Computed values

Q: What does DD-RSH-CAM give for a Pd interstitial in cubic boron nitride (remark: a lower state may be missing; less sure for a partly filled d or f shell; this method missed its lab check)?
A: The transition level above valence band (+3/+2) is 1.03 eV and the transition level below conduction band (+3/+2) is 5.51 eV.